Calculations on Ru2AlSi2 (P-3m1) (on the lattice of Co2AlSi2) with DFT (PBEsol) yield a wavenumber of the lowest-lying optical phonon at the Brillouin zone centre (negative if imaginary) of 171.6 cm⁻¹.

Calculations on chalcopyrite CdGeAs2 (#122) with DFT (LDA) yield a wavenumber of the lowest-lying optical phonon at the Brillouin zone centre (negative if imaginary) of 44.32 cm⁻¹.

With DFT (r2SCAN), we obtain for ordered Cd0.4Zn0.6S0.4Te0.6 (#160) (+2.4% biaxial strain in the (0001) plane, other dimensions held) a wavenumber of the lowest-lying optical phonon at the Brillouin zone centre (negative if imaginary) of 26.56 cm⁻¹.

Calculations on intermetallic La2In3Sn (#8) with PET-OMAD-S (machine-learned potential) yield a wavenumber of the lowest-lying optical phonon at the Brillouin zone centre (negative if imaginary) of 52.08 cm⁻¹.

Calculations on intermetallic ZrVSn (#129) with HISS+SOC yield a wavenumber of the lowest-lying optical phonon at the Brillouin zone centre (negative if imaginary) of 86.58 cm⁻¹.

Calculations on intermetallic Ti2Cr (#63) with DFT (r2SCAN) yield a wavenumber of the lowest-lying optical phonon at the Brillouin zone centre (negative if imaginary) of 117.8 cm⁻¹.

Calculations on intermetallic Hf8Pd (#139) with DFT (r2SCAN) yield a wavenumber of the lowest-lying optical phonon at the Brillouin zone centre (negative if imaginary) of 37.77 cm⁻¹.

Calculations on the indium aluminum nitride In2AlN3 (#164) (+2.4% biaxial strain in the (0001) plane) with DFT (r2SCAN) yield a wavenumber of the lowest-lying optical phonon at the Brillouin zone centre (negative if imaginary) of 111.1 cm⁻¹.

With PET-OMat-S (machine-learned potential), we obtain for ordered Hf0.5Ti0.5Ge2 (#38) (+2.4% biaxial strain in the (001) plane, other dimensions held) a wavenumber of the lowest-lying optical phonon at the Brillouin zone centre (negative if imaginary) of 79.62 cm⁻¹.

With PET-OMat-S (machine-learned potential), we obtain for the lanthanum copper telluride LaCuTe (#187) a wavenumber of the lowest-lying optical phonon at the Brillouin zone centre (negative if imaginary) of -53.58 cm⁻¹.

Calculations on CdSbO2F (#11) (+0.5% biaxial strain in the (100) plane) with rVV10 yield a wavenumber of the lowest-lying optical phonon at the Brillouin zone centre (negative if imaginary) of -38.92 cm⁻¹.

Calculations on NiTeSe4 (#2) with r2SCAN+rVV10 yield a wavenumber of the lowest-lying optical phonon at the Brillouin zone centre (negative if imaginary) of 64.80 cm⁻¹.

Calculations on the iridium platinum silicide IrPtSi2 (#31) with DFT (PBEsol) yield a wavenumber of the lowest-lying optical phonon at the Brillouin zone centre (negative if imaginary) of 65.13 cm⁻¹, an electron-phonon coupling strength λ of 0.313 and a conduction-electron mean free path at 300 K of 9.530 nm.

With r2SCAN+D3(BJ), we obtain for BiAlSb2S6 (R3m) a wavenumber of the lowest-lying optical phonon at the Brillouin zone centre (negative if imaginary) of 19.05 cm⁻¹.

With DFT (PBEsol), we obtain for ordered AuHgScTe0.5S2.5 (#1) a wavenumber of the lowest-lying optical phonon at the Brillouin zone centre (negative if imaginary) of 19.12 cm⁻¹, an average high-frequency dielectric constant of 9.265 and a long-wavelength refractive index n_∞ averaged over polarisation directions of 3.044.

With DFT (r2SCAN), we obtain for AgHg2GaTe4 (I-42m) (+2.4% biaxial strain in the (001) plane, other dimensions held) a wavenumber of the lowest-lying optical phonon at the Brillouin zone centre (negative if imaginary) of 25.06 cm⁻¹.

With DFT (PBEsol), we obtain for Ti4CN3 (#47) a wavenumber of the lowest-lying optical phonon at the Brillouin zone centre (negative if imaginary) of 185.2 cm⁻¹, an electron-phonon coupling strength λ of 0.539 and a conduction-electron mean free path at 300 K of 5.471 nm.

Calculations on MgGePAs (#24) with DFT (PBEsol) yield a wavenumber of the lowest-lying optical phonon at the Brillouin zone centre (negative if imaginary) of 79.50 cm⁻¹.

Calculations on Cd6S3Se2Te (P31m) with PET-OMat-S (machine-learned potential) yield a wavenumber of the lowest-lying optical phonon at the Brillouin zone centre (negative if imaginary) of 36.73 cm⁻¹, a lattice thermal conductivity at 300 K, averaged over x, y and z of 4.870 W m-1 K-1, a lattice contribution to the thermal conductivity normal to the c axis at 300 K of 4.771 W m-1 K-1, a κ_ph ∥ c at 300 K of 5.066 W m-1 K-1 and a mean phonon thermal conductivity κ_ph at 300 K, excluding phonon-isotope scattering of 4.951 W m-1 K-1.

With DFT (PBEsol), we obtain for Sr2Au3Ga (Pmm2) a wavenumber of the lowest-lying optical phonon at the Brillouin zone centre (negative if imaginary) of 49.23 cm⁻¹.

With DFT (PBEsol), we obtain for Mg2CuN2 (C2/m) a wavenumber of the lowest-lying optical phonon at the Brillouin zone centre (negative if imaginary) of 117.5 cm⁻¹.

Calculations on intermetallic NbTi2Ru3 (#123) with DFT (r2SCAN) yield a wavenumber of the lowest-lying optical phonon at the Brillouin zone centre (negative if imaginary) of 106.0 cm⁻¹.

Calculations on LaSbO4 (#15) with r2SCAN+D4 yield a wavenumber of the lowest-lying optical phonon at the Brillouin zone centre (negative if imaginary) of 98.11 cm⁻¹, an average high-frequency dielectric constant of 4.065 and a long-wavelength refractive index n_∞ averaged over polarisation directions of 2.016.

Calculations on the ytterbium tungsten oxide YbWO4 (#65) with DFT (r2SCAN) yield a wavenumber of the lowest-lying optical phonon at the Brillouin zone centre (negative if imaginary) of -87.79 cm⁻¹.

With DFT (PBEsol), we obtain for ZrVP (P-62m) a wavenumber of the lowest-lying optical phonon at the Brillouin zone centre (negative if imaginary) of 155.6 cm⁻¹.

Experiment gives LiKSO4 (II, P63) a size of the birefringence of 0.0006 (at 546.1 nm). Experiment gives LiKSO4 (hexagonal, P63) a refractive index of 1.4717 (at 589 nm, along c). Calculations on LiKSO4 (#82) with DFT (PBEsol) yield a wavenumber of the lowest-lying optical phonon at the Brillouin zone centre (negative if imaginary) of 14.07 cm⁻¹, an average high-frequency dielectric constant of 2.116, a long-wavelength refractive index n_∞ averaged over polarisation directions of 1.455 and a birefringence n_∥ − n_⊥ relative to the optic axis of -0.004.

With HISS, we obtain for ordered Ta0.5Nb0.5Ru2Pt (#139) a wavenumber of the lowest-lying optical phonon at the Brillouin zone centre (negative if imaginary) of 81.25 cm⁻¹.

Calculations on intermetallic TaNi2In (#225) with hybrid DFT (HSE06) yield a wavenumber of the lowest-lying optical phonon at the Brillouin zone centre (negative if imaginary) of 148.2 cm⁻¹.

Calculations on hexagonal MnCoGe (#194) (+1.6% biaxial strain in the (10-10) plane) with DFT (r2SCAN) yield a wavenumber of the lowest-lying optical phonon at the Brillouin zone centre (negative if imaginary) of -103.2 cm⁻¹.

With DFT (PBEsol), we obtain for intermetallic Ir2CuZn4 (#65) a wavenumber of the lowest-lying optical phonon at the Brillouin zone centre (negative if imaginary) of 82.35 cm⁻¹, an electron-phonon coupling strength λ of 0.171 and a conduction-electron mean free path at 300 K of 22.92 nm.

With r2SCAN+D3(BJ), we obtain for Bi4As2Se3 (#164) a wavenumber of the lowest-lying optical phonon at the Brillouin zone centre (negative if imaginary) of 17.28 cm⁻¹.

With AM05, we obtain for the tin cobalt germanide SnCoGe (#216) a wavenumber of the lowest-lying optical phonon at the Brillouin zone centre (negative if imaginary) of 158.8 cm⁻¹.